formula & space group & case & theory & remark & electron band mass [m_0] \\
\hline
K$_{2}$LiAg$_{3}$V$_{2}$O$_{8}$ & P$\bar{4}$, tetragonal & under biaxial strain of -1% in the (001) plane & r2SCAN meta-GGA & - & 0.91 \\
IrSnTe & P2$_{1}$/c, monoclinic & - & mTASK & - & 0.51 \\
Li$_{2}$CdSTe & P3m1, trigonal & under biaxial strain of +4.5% in the (0001) plane, other dimensions fixed & HSE06 hybrid DFT & - & 0.17 \\
C$_{16}$H$_{8}$F$_{6}$O$_{6}$S$_{2}$ & P$\bar{1}$, triclinic & at 1.5 GPa & HSE06+D3 & doubtful & 2.45 \\
Cs$_{2}$BiSbO$_{4}$ & C2, monoclinic & - & r2SCAN+D3(BJ) & - & 0.96 \\
ordered AlP$_{0.2}$Sb$_{0.8}$ & R3m, rhombohedral & under biaxial strain of +1.5% in the (0001) plane, other dimensions fixed & r2SCAN meta-GGA & - & 0.17 \\
Nb2Br7Cl & Cm & - & rVV10 & - & 1.77 \\
CSe2 & P42/mnm & +1.5% shear strain between [110] and [001] & rev-vdW-DF2 & - & 1.24 \\
Cs4Au2BiP & Amm2 & - & rSCAN & doubtful & 0.51 \\
Pb2Cd2SSe3 & P3m1 & - & r2SCAN meta-GGA & - & 0.38 \\
ordered MgS$_{0.125}$Se$_{0.875}$ & P3m1, trigonal & - & r2SCAN meta-GGA & - & 0.23 \\
MgC$_{2}$ & P4$_{2}$/mnm, tetragonal & under biaxial strain of -0.75% in the (110) plane & mTASK & - & 0.40 \\